Simulation summary

A (010) slab of Mn2FeBe [Imm2] was studied in r2SCAN, where its E_surf equals 2.0 J/m². HfVO3 [R3c] (double counting: following, bands: r2scan, kelvin: 600) was studied in r²SCAN+DMFT at 600 K, where its proportion of states on the magnetic ions at the poorer edge of the DMFT band gap, defined as 0 if the gap is absent or set by a broad band equals 51 %. TlOsO3 [R-3] was studied in r²SCAN+rVV10, where its magnetization M equals 0.0 Bohr magnetons per atom. Ta4N [I41md] was studied in r2SCAN, where its formation energy per atom equals -0.6 eV atom⁻¹.